Calculated properties

orthorhombic Rb2Cd5As4 (rubidium cadmium arsenide) [Cmcm], neutral V_Cd center (site 1 of 3), 44-atom cell, chemical potentials of the pure elements by DFT (r2SCAN) => energy of formation 1.8 eV